{"formula": "KLiBeF4", "sg": "P63", "case": "element: Li", "xc": "r2SCAN meta-GGA", "effective volume of the most weakly bound Li atom [Å3]": -7.6, "change in total magnetic moment of the cell on removing one Li atom [μ_B]": 1}